DFT results

Task: estimate the DFT (PBEsol) result for Au substituting for Ru in RuIr2Cu2Al4 (C2) (1 in 4).
Answer: DOS within ~0.4 eV of EF 0.579 states/eV per atom